Calculated properties

crystal & symmetry & system & method & remark & result \\
\hline
(0001) ilmenite-type zinc metastannate surface & No. 148 & - & r²SCAN+rVV10 & - & semilocal ionisation energy 7.04 eV; semilocal electron affinity 4.86 eV \\
(102) stannite-type CdCu$_{2}$SiTe$_{4}$ surface & - & against: water & r²SCAN+rVV10 & - & semilocal ionisation energy 4.92 eV; semilocal electron affinity 4.18 eV \\
(010) Hg$_{2}$MgSe$_{3}$ surface & No. 9 & - & r²SCAN+rVV10 & - & semilocal ionisation energy 5.93 eV; semilocal electron affinity 5.36 eV \\
(010) GaCdAsS surface & No. 29 & - & r²SCAN+rVV10 & - & semilocal ionisation energy 5.31 eV; semilocal electron affinity 4.03 eV \\
SiSe & Pnma & (210) surface & r²SCAN+rVV10 & about 0.4 eV less on a face of like energy & semilocal ionisation energy 4.96 eV; semilocal electron affinity 4.82 eV \\
(010) GaZn$_{2}$O$_{2}$N surface & No. 36 & against: GaN & r²SCAN & - & semilocal ionisation energy 6.03 eV; semilocal electron affinity 4.62 eV \\
(001) MoCa$_{3}$O$_{6}$ surface & No. 14 & against: water & r²SCAN+rVV10 & from the mean of two faces 0.9 eV apart; about 0.9 eV more on a face of like energy & semilocal ionisation energy 5.77 eV; semilocal electron affinity 2.99 eV \\
(10$\bar{1}$1) TaCu$_{3}$TeSe$_{3}$ surface & No. 160 & - & r²SCAN+rVV10 & - & semilocal ionisation energy 4.56 eV; semilocal electron affinity 3.05 eV \\
(100) CdNdCsTe$_{3}$ surface & No. 63 & atoms: as cut, against: water & r²SCAN+rVV10 & a learned potential puts a cut that couldn't be used 0.05 J/m² lower; 4f levels left out & semilocal ionisation energy 4.45 eV; semilocal electron affinity 2.84 eV; margin for making hydrogen at pH 7 without a hybrid 1.19 eV; margin for making oxygen at pH 7 without a hybrid -0.80 eV; limiting margin for splitting neutral water without a hybrid -0.80 eV \\
CaMg2As2 & P-3m1 & (11-20) surface & r²SCAN+rVV10 & - & semilocal ionisation energy 4.45 eV; semilocal electron affinity 2.90 eV \\
In3AsTe3 & Cm & (010) surface, atoms: as cut & r²SCAN+rVV10 & - & semilocal ionisation energy 4.56 eV; semilocal electron affinity 4.45 eV \\
(100) Ba$_{4}$KSb$_{3}$O surface & No. 140 & - & r²SCAN+rVV10 & - & semilocal ionisation energy 2.60 eV; semilocal electron affinity 1.30 eV \\